DFT results

formula  case  method  remark  result
wz-CoO(0001) with 5.7 bridging OH nm⁻², as a model of the native oxide on cobalt  reaction O-H* + Ru(cymene)(chd) → O-Ru(chd)(cymene·H)* (Ru(cymene)(chd) = (1,3-cyclohexadiene)(p-cymene)ruthenium), 1.40 nm² cell, gas at 10 Pa  transition-state theory on rev-vdW-DF2//r²SCAN+rVV10  this method missed its lab check on sticking probabilities; a lower path may exist; the product can fall back, so it assumes a further step that takes 1 s; this method nearly closes the oxide's gap; with estimated vibrations  log10 of the net rate per site in s⁻¹, ignoring competing reactions (150 °C) -15.7; log10 of the net rate per site in s⁻¹, ignoring competing reactions (250 °C) -15.8; log10 of the net rate per site in s⁻¹, ignoring competing reactions (350 °C) -15.8; log10 of the net rate per site in s⁻¹, ignoring competing reactions (450 °C) -15.9
hydroxylated (0001) face of hexagonal La2O3 at an areal OH density of 10.0 nm⁻²  reaction Ru(dmbd)(CO)3 → Ru(dmbd)(CO)2* + CO (Ru(dmbd)(CO)3 = tricarbonyl(2,3-dimethylbutadiene)ruthenium), 1.20 nm² cell, gas at 10 Pa  transition-state theory on optB88-vdW//r²SCAN+rVV10  r2SCAN+rVV10 missed its lab check on sticking probabilities; a lower path may exist; the slab has a lower form; the surface has many forms, and lower ones may exist  log10 of the net rate per site in s⁻¹, ignoring competing reactions (150 °C) -7.7; log10 of the net rate per site in s⁻¹, ignoring competing reactions (250 °C) -6.5; log10 of the net rate per site in s⁻¹, ignoring competing reactions (350 °C) -5.7; log10 of the net rate per site in s⁻¹, ignoring competing reactions (450 °C) -5.1
amorphous HfO2 carrying chemisorbed O-Ru(EtCp)* (from Ru(EtCp)(dmpd) + O-H*, Hdmpd eliminated), 6.7 OH per nm²  reaction Ru(EtCp)* + H2 → RuH* + EtCpH, 1.19 nm² cell, gas at 10 Pa  transition-state theory on HSE06-D3(BJ)//r²SCAN+rVV10  not checked against measurements; from a constrained structure, not a true saddle; one patch of a glass that a learned potential made; the reference surface relaxed to a lower form; with estimated vibrations  log10 of the net rate per site in s⁻¹, ignoring competing reactions (150 °C) -30.5; log10 of the net rate per site in s⁻¹, ignoring competing reactions (250 °C) -23.2; log10 of the net rate per site in s⁻¹, ignoring competing reactions (350 °C) -18.2; log10 of the net rate per site in s⁻¹, ignoring competing reactions (450 °C) -14.7
Ru(0001) (clean surface)  reaction [C2H5O]* + Ru(EtCp)(dmpd) → dmpd* + [C2H5O]Ru(EtCp) (Ru(EtCp)(dmpd) = (2,4-dimethylpentadienyl)(ethylcyclopentadienyl)ruthenium) at a full inhibitor layer of ethanol (bound by EtOH → C2H5O* + ½ H2; 5.7 per nm²), less one molecule per cell,, 1.57 nm² cell, gas at 10 Pa  transition-state theory on r²SCAN+rVV10  not checked against measurements; from a constrained structure, not a true saddle; the separated products may be too high; with estimated vibrations  log10 of the net rate per site in s⁻¹, ignoring competing reactions (150 °C) -31.4; log10 of the net rate per site in s⁻¹, ignoring competing reactions (250 °C) -25.6; log10 of the net rate per site in s⁻¹, ignoring competing reactions (350 °C) -21.6
Cl-covered α-cristobalite SiO2(101) (Cl coverage 4.9 nm⁻²)  reaction RuCp2 → Ru(C5H5)* + C5H5* (opening one of the surface's Si-O bonds; RuCp2 = bis(cyclopentadienyl)ruthenium), 1.63 nm² cell, gas at 10 Pa  transition-state theory on rev-vdW-DF2//r²SCAN+rVV10  this method missed its lab check on sticking probabilities; other bonds change too; the product can fall back, so it assumes a further step that takes 1 s; with estimated vibrations  log10 of the net rate per site in s⁻¹, ignoring competing reactions (150 °C) -76.8; log10 of the net rate per site in s⁻¹, ignoring competing reactions (250 °C) -64.5; log10 of the net rate per site in s⁻¹, ignoring competing reactions (350 °C) -56.1; log10 of the net rate per site in s⁻¹, ignoring competing reactions (450 °C) -50.0
Cu(111) (clean surface)  reaction [C8H18O3P]* + Ru(tmm)(CO)3 → [C8H18O3P]Ru(tmm)(CO)2* + CO (Ru(tmm)(CO)3 = tricarbonyl(trimethylenemethane)ruthenium) at a full inhibitor layer of octylphosphonic acid (bound by OctPO3H2 → PC8H18O3* + ½ H2; 5.4 per nm²), 1.48 nm² cell, gas at 10 Pa  transition-state theory on optB88-vdW//r²SCAN+rVV10  not checked against measurements; an inhibitor lifts off the surface, over an unknown barrier; from a constrained structure, not a true saddle; the final products' energy is unknown; with estimated vibrations  log10 of the net rate per site in s⁻¹, ignoring competing reactions (150 °C) -74.4; log10 of the net rate per site in s⁻¹, ignoring competing reactions (250 °C) -60.4; log10 of the net rate per site in s⁻¹, ignoring competing reactions (350 °C) -50.9
W(110) (clean surface)  reaction C4H9S* → C4H8 + SH* at a full inhibitor layer of butanethiol (bound by BuSH → C4H9S* + ½ H2; 6.1 per nm²), 1.48 nm² cell  transition-state theory on rev-vdW-DF2//r²SCAN+rVV10  r2SCAN+rVV10 missed its lab check on layers' densities and losses; the loss may only thin the layer; with estimated vibrations  log10 of the net rate per site in s⁻¹, ignoring competing reactions (150 °C) -10.1; log10 of the net rate per site in s⁻¹, ignoring competing reactions (250 °C) -5.7; log10 of the net rate per site in s⁻¹, ignoring competing reactions (350 °C) -2.7; log10 of the net rate per site in s⁻¹, ignoring competing reactions (450 °C) -0.5
amorphous Al2O3 with 7.2 OH per nm²  reaction C6H15OSi* + H2 → C6H16OSi + H* at a full inhibitor layer of butyl(dimethylamino)dimethylsilane (bound by SiMe2(nBu)(NMe2) + H* → SiC6H15* + C2H7N; 2.7 per nm²), 1.11 nm² cell, gas at 10 Pa  transition-state theory on rev-vdW-DF2//r²SCAN+rVV10  r2SCAN+rVV10 missed its lab check on layers' densities and losses; one patch of a glass that a learned potential made; the slab has a lower form  log10 of the net rate per site in s⁻¹, ignoring competing reactions (150 °C) -19.5; log10 of the net rate per site in s⁻¹, ignoring competing reactions (250 °C) -15.3; log10 of the net rate per site in s⁻¹, ignoring competing reactions (350 °C) -12.5; log10 of the net rate per site in s⁻¹, ignoring competing reactions (450 °C) -10.4
MoOF4-reacted amorphous WO3 (4.1 OH/nm², tungsten native-oxide model), i.e. after O-H* + MoOF4 → O-MoOF3* + HF  reaction MoOF3* + H2 → MoHF3(OH)*, 1.46 nm² cell, gas at 10 Pa  transition-state theory on HSE06-D3(BJ)//r²SCAN+rVV10  not checked against measurements; from a constrained structure, not a true saddle; one patch of a glass that a learned potential made; the precursor's own reaction is doubtful; the product can fall back, so it assumes a further step that takes 1 s; with estimated vibrations  log10 of the net rate per site in s⁻¹, ignoring competing reactions (150 °C) -23.5; log10 of the net rate per site in s⁻¹, ignoring competing reactions (250 °C) -20.8; log10 of the net rate per site in s⁻¹, ignoring competing reactions (350 °C) -19.3; log10 of the net rate per site in s⁻¹, ignoring competing reactions (450 °C) -18.3
β-Si3N4(0001) with 6.0 Cl and 6.0 NH per nm²  reaction N-H* + HfCl4 → N-HfCl3* + HCl, 1.50 nm² cell, gas at 10 Pa  transition-state theory on HSE06-D3(BJ)//r²SCAN+rVV10  r2SCAN+rVV10 missed its lab check on sticking probabilities; a lower path may exist; with estimated vibrations  log10 of the net rate per site in s⁻¹, ignoring competing reactions (150 °C) -38.0; log10 of the net rate per site in s⁻¹, ignoring competing reactions (250 °C) -30.8; log10 of the net rate per site in s⁻¹, ignoring competing reactions (350 °C) -25.9; log10 of the net rate per site in s⁻¹, ignoring competing reactions (450 °C) -22.4
pristine TiN(100)  reaction [C2H3O2]* + Mo(CO)6 → [C2H3O2]Mo(CO)5* + CO at a full inhibitor layer of acetic acid (bound by AcOH → C2H3O2* + ½ H2; 5.6 per nm²), 1.78 nm² cell, gas at 10 Pa  transition-state theory on r²SCAN+rVV10  not checked against measurements; other bonds change too; with estimated vibrations  log10 of the net rate per site in s⁻¹, ignoring competing reactions (150 °C) -23.7; log10 of the net rate per site in s⁻¹, ignoring competing reactions (250 °C) -19.6; log10 of the net rate per site in s⁻¹, ignoring competing reactions (350 °C) -16.7
amorphous MoO3 with 4.1 OH per nm² (a model of molybdenum's native oxide)  reaction O-H* + MoCl5 → O-MoCl4* + HCl at a full inhibitor layer of (dimethylamino)trimethylsilane (bound by SiMe3(NMe2) + H* → SiC3H9* + C2H7N; 2.7 per nm²), less one molecule per cell,, 1.46 nm² cell, gas at 10 Pa  transition-state theory on HSE06-D3(BJ)//r²SCAN+rVV10  not checked against measurements; from a constrained structure, not a true saddle; one patch of a glass that a learned potential made; the products lie above the transition state; with estimated vibrations  log10 of the net rate per site in s⁻¹, ignoring competing reactions (250 °C) 1.8; log10 of the net rate per site in s⁻¹, ignoring competing reactions (400 °C) 1.3; log10 of the net rate per site in s⁻¹, ignoring competing reactions (550 °C) 1.1